First-principles data

HSE06 run on quartz (silicon dioxide) in P3221, aluminum atom occupying a silicon lattice site, charge 0, spin 1/2, about C1 symmetry, nucleus: O with 1 Si at 1.59 Å and 1 Al at 1.69 Å, 2.76 Å from the atom with the most spin (remark: HSE06, which gave the structure, may spread the hole too far) finished: principal component of A(¹⁷O) with the smallest absolute value = 5.94 MHz, oxygen-17 hyperfine interaction tensor eigenvalue with the middle absolute value = 6.28 MHz, largest-magnitude principal value of the ¹⁷O hyperfine tensor = -21.3 MHz, core contribution to the ¹⁷O Fermi contact term = 7.54 MHz
HSE06 run on IGZO in P2/m, gallium antisite on the zinc site paired with an oxygen interstitial, Ga and Zn ordered in rows, charge 0, spin 1/2, about C1 symmetry, nucleus: O with 2 Ga at 1.82 to 1.88 Å and 1 Zn at 2.05 Å, 2.42 Å from the atom with the most spin (remark: this charge is never the stable one) finished: principal component of A(¹⁷O) with the smallest absolute value = -17.7 MHz, oxygen-17 hyperfine interaction tensor eigenvalue with the middle absolute value = -17.7 MHz, largest-magnitude principal value of the ¹⁷O hyperfine tensor = -34.9 MHz, core contribution to the ¹⁷O Fermi contact term = 4.31 MHz
HSE06 run on polar orthorhombic hafnium dioxide in Pca21, carbon atom occupying an oxygen lattice site, charge +3, spin 1/2, on the O site with 4 Hf at a mean 2.18 Å, about C1 symmetry, nucleus: O with 4 Hf at 2.11 to 2.33 Å, 2.71 Å from the atom with the most spin (remark: the electron may be partly the host's own) finished: principal component of A(¹⁷O) with the smallest absolute value = -14.0 MHz, oxygen-17 hyperfine interaction tensor eigenvalue with the middle absolute value = -14.2 MHz, largest-magnitude principal value of the ¹⁷O hyperfine tensor = -31.0 MHz, core contribution to the ¹⁷O Fermi contact term = 4.19 MHz
HSE06 run on alpha-aluminium oxide in R-3c, carbon atom occupying an aluminum lattice site paired with an aluminum vacancy, charge +3, spin 5/2, about C1 symmetry, nucleus: O with 3 Al at 1.89 to 2.00 Å, with the most spin, mean of 3 alike finished: principal component of A(¹⁷O) with the smallest absolute value = 12.4 MHz, oxygen-17 hyperfine interaction tensor eigenvalue with the middle absolute value = 13.7 MHz, largest-magnitude principal value of the ¹⁷O hyperfine tensor = -59.1 MHz, core contribution to the ¹⁷O Fermi contact term = 20.8 MHz